Computed values

When Ti2ON (P4/mmm) is calculated with r2SCAN meta-GGA, the intermediate-to-maximum principal plasma frequency ratio is 0.91, the solar absorptivity of a planar surface is 15 %, the visible light transmittance of a film 10 nm thick is 51 %, the Q_LSP (−ε′/ε″) at 633 nm is 3.56, the R at 633 nm is 88 % and the average interband ε2 from 800 to 2500 nm is 29.2.

We ran r2SCAN meta-GGA on ZrCuSn (Pnma) and found that its intermediate-to-maximum principal plasma frequency ratio is 0.71, its solar absorptivity of a planar surface is 50 %, its visible light transmittance of a film 200 nm thick is 0.00 %, its Q_LSP (−ε′/ε″) at 555 nm is 0.00, its R at 555 nm is 45 % and its absolute reflectance anisotropy between polarizations at 555 nm is 4 points.

When Cu3V4O12 (Im-3) is calculated with r2SCAN meta-GGA, the intermediate-to-maximum principal plasma frequency ratio is 1, the solar absorptivity of a planar surface is 64 %, the visible light transmittance of a film 10 nm thick is 42 %, the Q_LSP (−ε′/ε″) at 633 nm is 0.00, the R at 633 nm is 39 % and the absolute reflectance anisotropy between polarizations at 633 nm is 0 points.

We ran r2SCAN meta-GGA on Zr3C2S (P6_3/mmc) and found that its intermediate-to-maximum principal plasma frequency ratio is 1, its solar absorptivity of a planar surface is 49 %, its visible light transmittance of a film 10 nm thick is 36 %, its Q_LSP (−ε′/ε″) at 633 nm is 0.01, its R at 633 nm is 50 % and its absolute reflectance anisotropy between polarizations at 633 nm is 4 points.

When TmTl7 (Fm-3m) is calculated with r2SCAN meta-GGA, the intermediate-to-maximum principal plasma frequency ratio is 1, the solar absorptivity of a planar surface is 19 %, the visible light transmittance of a film 10 nm thick is 23 %, the Q_LSP (−ε′/ε″) at 633 nm is 1.47, the R at 633 nm is 81 % and the absolute reflectance anisotropy between polarizations at 633 nm is 0 points.

We ran r2SCAN meta-GGA on HfTe5 (Cmcm) (remark: only rough, in a semimetal) and found that its intermediate-to-maximum principal plasma frequency ratio is 0.96.

When SrNiSn2 (Cmcm) is calculated with r2SCAN meta-GGA, the intermediate-to-maximum principal plasma frequency ratio is 0.90, the solar absorptivity of a planar surface is 47 %, the visible light transmittance of a film 200 nm thick is 0.00 %, the Q_LSP (−ε′/ε″) at 555 nm is 0.00, the R at 555 nm is 41 % and the absolute reflectance anisotropy between polarizations at 555 nm is 7 points.

When Y8CN3 (R-3m) is calculated with r2SCAN meta-GGA, the intermediate-to-maximum principal plasma frequency ratio is 1, the solar absorptivity of a planar surface is 56 %, the Q_LSP (−ε′/ε″) at 1550 nm is 0.01, the R at 1550 nm is 51 % and the absolute reflectance anisotropy between polarizations at 1550 nm is 25 points.

We ran r2SCAN+rVV10 on Hf2Se (P6_3/mmc) and found that its intermediate-to-maximum principal plasma frequency ratio is 1, its solar absorptivity of a planar surface is 55 %, its visible light transmittance of a film 10 nm thick is 24 %, its Q_LSP (−ε′/ε″) at 633 nm is 0.00, its R at 633 nm is 45 % and its absolute reflectance anisotropy between polarizations at 633 nm is 9 points.

When Mo5As4 (I4/m) is calculated with r2SCAN meta-GGA, the intermediate-to-maximum principal plasma frequency ratio is 0.51, the solar absorptivity of a planar surface is 47 %, the visible light transmittance of a film 200 nm thick is 0.00 %, the Q_LSP (−ε′/ε″) at 555 nm is 0.00, the R at 555 nm is 48 % and the absolute reflectance anisotropy between polarizations at 555 nm is 3 points.

We ran r2SCAN+rVV10 on Sc3Tc (P6_3/mmc) and found that its intermediate-to-maximum principal plasma frequency ratio is 0.93, its solar absorptivity of a planar surface is 38 %, its visible light transmittance of a film 10 nm thick is 19 %, its Q_LSP (−ε′/ε″) at 633 nm is 0.17, its R at 633 nm is 61 % and its absolute reflectance anisotropy between polarizations at 633 nm is 1 points.

We ran r2SCAN meta-GGA on TiMo (Cmmm) and found that its intermediate-to-maximum principal plasma frequency ratio is 0.99, its solar absorptivity of a planar surface is 33 %, its visible light transmittance of a film 200 nm thick is 0.00 %, its Q_LSP (−ε′/ε″) at 555 nm is 0.25, its R at 555 nm is 60 % and its absolute reflectance anisotropy between polarizations at 555 nm is 8 points.